First-principles data

Li2SrVCl6 (space group R3) / HSE06 / calculated min. direct gap: 4.48 eV
Rb2CrI5 (space group Cm) / HSE06 / calculated min. direct gap: 1.63 eV / calculated SOC-corrected band gap: 1.25 eV
NaMg2AlF8 (space group Cmmm) / HSE06 / calculated min. direct gap: 9.28 eV / calculated SOC-corrected band gap: 9.28 eV
MgCd(NO2)4·2H2O (space group C2/c) / HSE06 / calculated min. direct gap: 4.56 eV / calculated SOC-corrected band gap: 4.53 eV
Ba6RhAs2Cl3 (space group C2/m) / HSE06 / calculated min. direct gap: 2.03 eV / calculated SOC-corrected band gap: 2.00 eV
C16H13BrOS (space group Cc) / HSE06 / calculated min. direct gap: 2.50 eV / calculated SOC-corrected band gap: 2.50 eV
KOsF8 (space group P4/nmm) / HSE06 / calculated min. direct gap: 2.88 eV
GdInI6 (space group C2) / HSE06 / calculated min. direct gap: 2.45 eV / calculated SOC-corrected band gap: 2.10 eV